## O₃/graphene (freestanding), intact molecule, surface coverage 0.77 nm^-2
r2SCAN+rVV10 results
min. nonbonded d(O···C), O in adsorbate, C in surface: 3.01 Å
largest change in O-O bond length on adsorption: 0.024 Å